Compound & Space group & Theory & Long-wave birefringence by independent particles & Long-wave refractive index by independent particles \\
\hline
ordered Rb₀.₅K₀.₅Br₃ & P2/m & r²SCAN with independent particles and HSE06's gap, at long wavelengths & 0.567 & 1.97 \\
Ba1 Ge3 Te4 & R3̄m & r²SCAN+rVV10 with independent particles and HSE06's gap, at long wavelengths & 0.392 & 4.77 \\
SrZnO2 & Pnma & r²SCAN with independent particles and HSE06's gap, at long wavelengths & 0.040 & 1.90 \\
O4 Sn1 Ti1 & Cmmm & r²SCAN with independent particles and G0W0's gap, at long wavelengths & 0.186 & 2.14 \\
As1 Cu1 Na2 & Cmcm & r²SCAN+rVV10 with independent particles and HSE06's gap, at long wavelengths & 0.866 & 3.01 \\
indium monotelluride & P6₃/mmc & r²SCAN+rVV10 with independent particles and HSE06's gap, at long wavelengths & 0.149 & 3.03 \\
F23 Hg6 Na3 Sn4 & P1 & r²SCAN with independent particles and HSE06's gap, at long wavelengths & 0.429 & 1.78 \\
Ge1 Hf1 Te4 & Cmc2₁ & r²SCAN+rVV10 with independent particles and G0W0's gap, at long wavelengths & 0.577 & 3.62 \\